{"compound": "vacuum-separated HfO2 (111) slab containing 8 cation planes and constructed from the non-centrosymmetric orthorhombic structure (space group Pca2_1)", "system": "polar axis along c, 4 H2O adsorbed on each surface per 45 Å² cell", "method": "LDA on r2SCAN+rVV10 geometries", "remark": "not checked against measurements; includes the effect of the field from its faces' net charge", "surface excess energy per unit area relative to the parent crystal and gaseous H2O at 0 K, averaged over both sides [J/m²]": -0.465, "energy above the monoclinic bulk (space group P21/c), with H2O referenced to the free molecule at 0 K [meV per cation]": -32.8}